Computed values

V2AuC (R-3m, rhombohedral) | r2SCAN meta-GGA | phonon-limited resistivity at 300 K 18.8 μΩ cm